Formula; Symmetry; System; Functional; Remark; Result
amorphous As2Se3 with one added Au atom; -; charge +1, mean over cells; DFT-r2SCAN; "a learned potential made the glass; the guest binds to a flaw of the glass in some cells"; "Bader charge of Au (at the start of migration) 0.03 e; net spin moment (at the start of migration) 0 μB; distance from Au to its nearest atom (at the start of migration) 2.45 Å; strain energy of the glass (at the start of migration) 0.36 eV"
Ge; Fd-3m; Si on Ge's site at the 90° Shockley partial, Burgers vector 1/6⟨112⟩, line along ⟨110⟩, glide plane (111), core structure: glide set, with the double-period reconstruction, one defect per 16.1 Å of line; dielectric-dependent r2SCAN hybrid on r2SCAN geometries; "the same calculation in r2SCAN missed its lab check in Si; an electronic state is unsure"; binding energy to the dislocation (positive if they attract, charge 0) 0.08 eV
amorphous In-Ga-Zn-O (In:Ga:Zn = 2:3:1); -; "Ga atom (bonded to 4 O; 3.43 Å from the defect) at an O vacancy holding one H (charge +1; as H on metal; the missing O was bonded to 1 In, 2 Ga and 1 Zn; nearest metals Ga at 2.0 Å, Ga at 2.2 Å, Zn at 2.2 Å, In at 2.6 Å and Ga at 2.9 Å)"; LAK on r2SCAN geometries; "such values missed their lab check; a learned potential made the glass; includes a lasting rearrangement of the glass; the sign means little, as η is near 1"; quadrupole coupling C_Q of ⁷¹Ga 12.0 MHz
oxygen vacancy near the a-Al2O3/a-In3GaZn2O8 interface; -; 2.6 Å into the amorphous In3GaZn2O8 from interface 1, at a site bonded to 3 In + 1 Zn; DFT-r2SCAN; "one site in one model; a metastable level in HSE06; the glass itself may hold the carrier; not converged with the cell's size; the same calculation in HSE06 missed its lab check"; transition level above valence band of amorphous In3GaZn2O8 (+1/0) 1.12 eV
the transition state of the gas-phase protolysis Rh(cod)Cp + N2H4 → Rh(NH2NH)(cod) + CpH; -; "singlet path; cod: 1,5-cyclooctadiene"; ωB97X-D3(BJ); -; "Rh-C distance (breaking bond) 2.39 Å; Rh-C Mayer bond order (breaking bond) 0.68; H-N distance (breaking bond) 1.58 Å; H-N Mayer bond order (breaking bond) 0.19; Rh-N distance (forming bond) 2.02 Å; Rh-N Mayer bond order (forming bond) 0.74"
wurtzite-type AlN doped with silicon on 4.17% of the cation sites and carbon on 4.17% of the anion sites; -; stress-free, one quasi-random Al46Si2C2N46 cell, single domain; DFT (LDA); the same calculation in r2SCAN+rVV10 missed its lab check; "piezoelectric constant d33 5.9 pm/V; piezoelectric constant d31 -2.4 pm/V; piezoelectric constant d15 -3.0 pm/V; piezoelectric constant d33,f of a clamped film (along c) 4.47 pm/V"
wurtzite AlN with Y on 16.7% of the cation sites; -; (0001) film at +3% biaxial strain, one quasi-random Al40Y8N48 cell, lowest unconstrained path found for polarization reversal in 48 formula units; HSE06 on r2SCAN+rVV10 geometries; not checked against measurements; switching barrier 51.5 meV per formula unit
gas-phase reaction SbH2(tBu) → SbH + isobutane; -; -; ωB97M-V//PBE0-D3(BJ); "not checked against measurements; the products need a change of spin"; "activation enthalpy at 298 K (one step) 180.2 kJ/mol; Gibbs energy of activation at 298 K and 1 bar (one step) 179 kJ/mol; Gibbs energy of activation at 500 K and 1 bar (one step) 178 kJ/mol; Gibbs energy of activation at 700 K and 1 bar (one step) 177 kJ/mol"
wurtzite AlN; P63mc; La migration by the vacancy mechanism, path: the lowest for long-range travel within one plane, on Al's site, paired with a vacancy of Al, charge -3; DFT-r2SCAN; "a rival form or path lies close; not checked against measurements"; "migration barrier at a hydrostatic volume change of -1.5% 3.367 eV; migration barrier at a hydrostatic volume change of +1.5% 3.300 eV; migration barrier at -2% biaxial strain in the (001) plane 3.096 eV; migration barrier at +2% biaxial strain in the (001) plane 3.463 eV; migration barrier at -1% strain under uniaxial stress along [100] in the most favourable orientation 3.262 eV; migration barrier at +1% strain under uniaxial stress along [100] in the most favourable orientation 3.310 eV"
diamond cubic silicon; Fd-3m, No. 227; migration of the sodium interstitial, path: the lowest for long-range travel, charge +1; DFT-r2SCAN; this method missed its lab check; "migration volume (positive if pressure raises the barrier) 3.5 Å³; slope of the migration barrier with tensile biaxial strain in the (001) plane -27 meV/%; slope of the migration barrier with tensile strain under uniaxial stress along [110] (minimum over orientations) -51 meV/%; slope of the migration barrier with tensile strain under uniaxial stress along [110] (maximum over orientations) 26 meV/%"
hydroxylated (001) surface of monoclinic HfO2, bearing 7.6 bridging OH groups per square nanometre; -; "reaction O-H* + (O)2Hf(NEtMe)2* → (O)3Hf(NEtMe)* + HNEtMe (later ligand exchange; following O-H* + Hf(NEtMe)4 → O-Hf(NEtMe)3* + HNEtMe and then O-H* + O-Hf(NEtMe)3* → (O)2Hf(NEtMe)2* + HNEtMe; the grafted Hf is bonded to three O of the surface), 1.06 nm² cell"; r2SCAN+rVV10; -; zero-point correction to the activation barrier -0.12 eV
bare Ru(0001); -; "reaction Ru(tmm)(CO)3 → Ru(tmm)(CO)2* + CO* (Ru(tmm)(CO)3 = tricarbonyl(trimethylenemethane)ruthenium) at a full inhibitor layer of hexanethiol (bound by HexSH → C6H13S* + ½ H2; 5.7 per nm²), 1.57 nm² cell, gas at 10 Pa"; transition-state theory on rev-vdW-DF2//r2SCAN+rVV10; "not checked against measurements; a higher saddle may lie on the way; a spectator ligand has slipped on or left its metal; the inhibitors move aside, over an unknown barrier; with estimated vibrations"; "Arrhenius activation energy of the reaction from the adsorbed state (250 °C) 2.61 eV; log10 of the rate constant of the reaction from the adsorbed state in s⁻¹ (250 °C) -12.7; log10 of the reverse rate constant in s⁻¹ (250 °C) 5.1; log10 of the forward rate per site in s⁻¹, ignoring the reverse reaction (250 °C) -24.8"
hydrogenated amorphous silicon carbonitride (SiCN:H) with 21% H (modelled as Si46N32C26H28); -; reaction Si-H + HF → Si-F + H2 of one molecule with one Si-H bond, at one 1.49 Å bond picked as typical, with the attacked Si bonded to H at 1.49, N at 1.81, C at 1.94 and C at 2.13 Å, and the leaving H to 1 Si; transition-state theory on r2SCAN+rVV10; "not checked against measurements; the glass is a bond-switching model; this glass's gap and easiest reactions may be those of defects; no tunnelling or back reaction"; "log10 of the rate constant in s⁻¹ (once the molecule is beside the bond, 400 °C) -1.8; log10 of the rate per bond in s⁻¹ (in equilibrium with the gas at 1 bar, 400 °C) -1.8; log10 of the rate constant in s⁻¹ (once the molecule is beside the bond, 900 °C) 4.6; log10 of the rate per bond in s⁻¹ (in equilibrium with the gas at 1 bar, 900 °C) 2.1"
aqueous conversion of [Zr(C3H4O3)(OH)2(H2O)3] (capped trigonal prismatic, singlet, ligand bound by 1 alcohol O and 1 carboxyl O) to [Zr(C3H5O3)(OH)3(H2O)] (octahedral, singlet, ligand bound by 1 alcohol OH and 1 carboxyl O, protonated at coordinated alcohol O); -; "balanced by liquid water; ligand, in any protonation state: L-lactate"; ωB97M-V/SMD//B3LYP-D4 with 12 explicit outer waters and a learned potential's vibrations; "not checked against measurements; unsure by about 10 kJ/mol"; standard Gibbs energy change at 25 °C 25.0 kJ/mol
amorphous In2O3; -; "O atom (bonded to 4 In; 3.29 Å from the defect) at an O vacancy holding one H (charge +1; as H on metal; the missing O was bonded to 4 In; nearest metals In at 1.8 Å, In at 2.6 Å, In at 2.6 Å, In at 3.6 Å and In at 3.6 Å)"; DFT-r2SCAN; "such values missed their lab check; a learned potential made the glass; includes a lasting rearrangement of the glass"; "quadrupole coupling C_Q of ¹⁷O 2.17 MHz; field-gradient asymmetry η 0.77"
fluorinated monoclinic ZrO2(-111), with 18.0 F per nm²; -; "ligand transfer F* + BCl3 → Cl* + BFCl2, which hands Cl to a top Zr atom (originally bonded to 5 F and 3 O; already with 2 Cl in place of as many F), 1.33 nm² cell"; transition-state theory on rev-vdW-DF2//r2SCAN+rVV10; "r2SCAN+rVV10 missed its lab check on barriers; a surface atom is also pulled from its site; the starting surface has a lower form; the surface is metastable, as it has a lower form"; "log10 of the rate of crossing the barrier in s⁻¹ (from the gas at 1 Torr, per free site, 150 °C) -5.1; log10 of the rate of crossing the barrier in s⁻¹ (from the gas at 1 Torr, per free site, 250 °C) -4.0; log10 of the rate of crossing the barrier in s⁻¹ (from the gas at 1 Torr, per free site, 350 °C) -3.2; log10 of the rate constant of crossing the barrier in s⁻¹ (from the adsorbed state, 150 °C) 1.8; log10 of the rate constant of crossing the barrier in s⁻¹ (from the adsorbed state, 250 °C) 3.6; log10 of the rate constant of crossing the barrier in s⁻¹ (from the adsorbed state, 350 °C) 4.8"
H3PO4-induced splitting of SiH2(GeH3)-GeH3 (SiGe model cluster) at its Si–Ge bond under aqueous conditions; -; 3 further explicit waters, etchant at 1 mol/L, direct path with no adduct; ωB97M-V/SMD//B3LYP-D4; "this method missed its lab check; the change with temperature is unreliable; ωB97M-V's barriers for Ge and SiGe are far above those from measured etch rates"; "Gibbs energy barrier at 80 °C (largest rise from the reactants or any minimum reached first) 124.8 kJ/mol; log10 of the Eyring rate per bond in s⁻¹ (80 °C, 1 mol/L of etchant) -5.6; Gibbs energy barrier at 160 °C (largest rise from the reactants or any minimum reached first) 140.3 kJ/mol; log10 of the Eyring rate per bond in s⁻¹ (160 °C, 1 mol/L of etchant) -4.0"
isolated neutral Sr–Lu atom pair; -; lowest electronic state found, classical scattering by the repulsive part of the potential, by centre-of-mass energy; scalar-relativistic CCSD(T); "not checked against measurements; less sure, as one determinant describes the pair poorly"; "momentum-transfer cross section (at 100 eV) 5.14 Å²; momentum-transfer cross section (at 300 eV) 3.21 Å²; momentum-transfer cross section (at 1000 eV) 1.80 Å²; momentum-transfer cross section (at 3000 eV) 1.00 Å²"
amorphous Ga-Zn oxide (Ga:Zn = 1:5); -; O atom (bonded to 4 Zn at 1.91 to 2.00 Å), defect-free, quenched sample 1; HSE06 on r2SCAN geometries; "such values missed their lab check; a learned potential made the glass"; quadrupole coupling C_Q of ¹⁷O 1.42 MHz
P on the Si sublattice at the (113) twin in C54 TiSi2; -; 2.79 solute atoms per nm², with a the shortest axis and c the longest; r2SCAN + Landauer transport; "this method missed its lab check on pure metals' clean boundaries; may not be converged"; "specific resistance added to the clean boundary's 0.28 fΩ m²; specific resistance 1.96 fΩ m²; mean electron reflection probability 54.0 %; Landauer conductance per area 0.2762 ×10¹⁵ S/m²"
reaction Ta(N(CH3)2)2(NH)* → Ta(N(CH3)2)2* + NH* on N-terminated ε-TaN(10-11); -; -; RPBE//rev-vdW-DF2; this method puts whole depositions too far uphill; reaction energy (each species adsorbed separately) 0.41 eV
L12 scandium trialuminide; -; -; RPBE + Boltzmann transport with electron-phonon scattering; the same calculation in r2SCAN missed its lab check; "phonon-limited resistivity at 295 K 7.24 μΩ cm; electron mean free path at 295 K, as ρλ over the phonon-limited resistivity 18.4 nm"
cubic W (tungsten); Im-3m, No. 229; W-site Mn impurity at the screw dislocation (b = 1/2⟨111⟩), Burgers vector 1/2⟨111⟩, line along ⟨111⟩, one defect per 8.2 Å of line; DFT-PBEsol; -; "distance from Mn to its nearest atom (in the bulk) 2.71 Å; Löwdin charge of Mn (in the bulk) 0.44 e; Hirshfeld moment of Mn (in the bulk) 1.80 μB"
CF on Ir(211); -; -; RPBE//rev-vdW-DF2; the same calculation in rev-vdW-DF2 missed its lab check; formation energy (against CH4(g), HF(g) and H2(g)) 1.55 eV